At the r2SCAN+rVV10 level, monoclinic GaInTe3 in Cm shows a heat of formation of -0.4 eV atom⁻¹.
According to r2SCAN+rVV10, GeSeS3 in C2 has a net spin moment of 0.0 μ_B/atom.
According to HSE06, with r2SCAN's spin-orbit correction, monoclinic In3Te4I in C2 (light: sun, lifetime: 1, gap: HSE06, bands: semilocal) has a calculated absorber band gap in the cell of 1.41 eV.
According to r2SCAN+rVV10, the tetragonal AlSbO4(110) surface in P-42_1m has an ionization energy of 8.0 eV.
According to DFT-r2SCAN, the hexagonal AlFe3Nb2(20-21) surface in P6_3/mmc has a surface energy per unit area of 2.6 J m-2.
According to r2SCAN+rVV10, trigonal AlFeSb in P3m1 has a heat of formation of -0.1 eV atom⁻¹.
At the r2SCAN+U level, tetragonal Mn2BeTeF4 in P-4 shows a mean atomic volume of 21 Å^3/atom.
According to DFT-HSE06, cubic IrCd3O6 in Ia-3 has a heat of formation of -0.8 eV atom⁻¹.
At the DFT-r2SCAN level, the monoclinic Al3MnN4(100) surface in Cm shows a surface energy per unit area of 1.9 J m-2.
According to r2SCAN+rVV10, ScNiZn3Bi4 in Pm has a density of 9.20 g/cm3, a decomposition energy (negative if stable) of 83 meV atom⁻¹, a cohesive energy per atom of 2.91 eV atom⁻¹ and a DOS at EF of 0.29 per eV per atom.
At the DFT-r2SCAN level, monoclinic Fe2CrP3 in P2_1/c shows a net spin moment of 0.0 μ_B/atom.
According to r2SCAN+U, the (101) surface of ramsdellite MnO2 in Pnma has a surface energy per unit area of 1.0 J m-2.